{"compound": "interstitial-type H defect near the boundary of non-crystalline HfO₂ on non-crystalline SiO₂", "system": "amorphous SiO₂ layer, 0.5 Å away from interface 2, bonded to 1 oxygen when the charge is +1 and to 1 silicon when it is -1", "method": "TASK", "remark": "one site in one model; the same calculation in HSE06 missed its lab check", "E_t − E_v (+1/-1), a-HfO₂ [eV]": 3.63}